DFT results

HfNF (F-43m), (110) facet, t$_{film}$ = 12.7 Å
functional: AM05
remark: doubtful: it includes the strain energy of another functional's geometry
surface formation energy: 1.12 J m⁻²

Mg (magnesium) (R-3m), (0001) facet, t$_{film}$ = 13.1 Å
functional: PET-OMAD-S (machine-learned potential)
surface formation energy: 0.59 J m⁻²
lab value: Mg (P63/mmc): mean surface energy 0.79 J/m²

PtSeTe (P3m1), (11-20) facet, t$_{film}$ = 7.8 Å
functional: MACE-MPA-0 (machine-learned potential)
surface formation energy: 0.74 J m⁻²

L12 PtNi$_3$ (Pm-3m), (111) facet, t$_{film}$ = 4.2 Å
functional: PBE
surface formation energy: 1.76 J m⁻²

In2GaAs3 (I-4m2), (100) surface, 8.4 Å film
functional: MACE-MPA-0+D3(BJ) (machine-learned potential)
surface formation energy: 0.68 J m⁻²

PtSn$_4$ (Ccce), (001) facet, t$_{film}$ = 9.6 Å
functional: r2SCAN
remark: doubtful: it includes the strain energy of another functional's geometry
surface formation energy: 0.66 J m⁻²

TaNi3 (Pmmn), (001) surface, 4.5 Å film
functional: SevenNet-l3i5 (machine-learned potential)
surface formation energy: 1.43 J m⁻²

CuPt-ordered In$_2$AsSb (R3m), (11-20) facet, t$_{film}$ = 4.5 Å
functional: PBEsol
surface formation energy: 0.39 J m⁻²

BaZrS3 (P3m1), (11-20) surface, 6.7 Å film
functional: PET-OMat-S (machine-learned potential)
surface formation energy: 0.00 J m⁻²

zinc-blende CdTe (F-43m), (110) surface, 9.4 Å film
functional: revPBE+D3(BJ)
remark: doubtful: it includes the strain energy of another functional's geometry
surface formation energy: 0.41 J m⁻²

GaAlN$_2$ (Pmn2$_1$), (100) facet, t$_{film}$ = 7.9 Å
functional: PBE
surface formation energy: 1.92 J m⁻²

double hexagonal close-packed lanthanum, (0001) facet, t$_{film}$ = 9.1 Å
functional: CHGNet 0.3.0 (machine-learned potential)
surface formation energy: 0.45 J m⁻²